PBEsol run on (101) surface of α-cristobalite SiO2 with 4.9 Q³ silanols/nm², band of the rock of CH3 bonded to C (the lower in wavenumber of 2 such; 2 modes per cell) at the reacting site after the step O-H* + Hf(MeCp)2Me(OMe) → O-Hf(MeCp)2Me* + MeOH, cell covering 1.6 square nanometres (remark: not checked against measurements; the product may have lower forms) finished: surface-normal component of the infrared intensity per cell = 2.2 km/mol